First-principles data

Task: estimate the r2SCAN meta-GGA result for Cs3HSe2O8 in C2/c.
Answer: dE_g/dP 90.0 meV/GPa, calculated band gap volume deformation potential -1.85 eV, calculated slope of the minimum direct gap vs. ln(V/V0) -1.85 eV and bulk modulus under hydrostatic loading 20.6 GPa

Q: What does r2SCAN meta-GGA give for Ba3EuTa2O9 in P-3m1?
A: The magnetic moment per atom is 0.5 μ_B/atom.

Q: What does r2SCAN meta-GGA give for Ba8PdSn2 in C2/m?
A: The minimum Ba–Pd interatomic distance is 3.42 angstrom and the minimum Ba–Sn interatomic distance is 3.54 angstrom.

Task: estimate the r2SCAN meta-GGA result for RbLa2C6O6N6Cl in P63/m.
Answer: B/G ratio 2.25, longitudinal wave speed cL 5.06 km s⁻¹, transverse sound velocity 2.67 km s⁻¹, Debye-averaged speed of sound 2.99 km s⁻¹, θD 375 K and κL,min 1.0 W/m·K

Q: What does r2SCAN+rVV10 give for (NH4)4(HTeOF3)(HTeSO5F3)(SO4) in P1?
A: The stiffness coefficient c44 is 11.2 GPa, the stiffness coefficient c55 is 9.4 GPa, the stiffness coefficient c66 is 9.2 GPa, the stiffness coefficient c14 is -2.0 GPa, the stiffness coefficient c15 is -4.5 GPa and the stiffness coefficient c16 is 0.7 GPa.

Q: What does r2SCAN meta-GGA give for Hf2Ni2Sn in P42/mnm?
A: The lightness in the CIE L*a*b* color space is 79, the a* value is 2, the CIELAB b* is 3 and the C* is 3.

Task: estimate the r2SCAN meta-GGA result for the 99Ru Mössbauer effect in TaRuSi in P-62m.
Answer: Ru isomer shift δ (vs. Ru metal) -0.18 mm/s, ruthenium nuclear quadrupole coupling e²Qq -0.22 mm/s, zz component of the Ru electric-field-gradient tensor in its principal axis system -2.81 ×10²¹ V/m² and asymmetry parameter η of the Ru EFG tensor 0.29

Task: estimate the r2SCAN meta-GGA result for Cu3SbSe4 in Pmn21.
Answer: stiffness coefficient c11 98.0 GPa, stiffness coefficient c12 51.8 GPa, stiffness coefficient c13 40.9 GPa, stiffness coefficient c22 98.2 GPa, stiffness coefficient c23 39.4 GPa and stiffness coefficient c33 121 GPa

Q: What does HSE06 hybrid DFT give for C21H23NO5S in P1?
A: The calculated Eg^dir is 4.08 eV and the calculated Eg (with SOC) is 4.06 eV.

Task: estimate the r2SCAN meta-GGA result for BaAg3F6 in Cmmm.
Answer: separation of the two highest valence bands in the VBM spin channel 0.04 eV

Task: estimate the r2SCAN+rVV10 result for (H3O)(HF)3F in P-1.
Answer: mean Bader effective charge QB of O -1.26 e, mean Bader effective charge QB of H 0.73 e and mean Bader effective charge QB of F -0.77 e

Task: estimate the r2SCAN meta-GGA result for La2Pd5Al3 in Ibam.
Answer: ε1 at 633 nm -6.8 and imaginary part of the dielectric function at 633 nm 16